Computed values

formula	space group	theory	result
Ca₂HfGeO₆	R3	DFT (r2SCAN)	V/N 12.5 Å^3/atom
Sc deposited on InGaP₂(110)	-	DFT (r2SCAN)	interface energy per unit area -4.65 J/m^2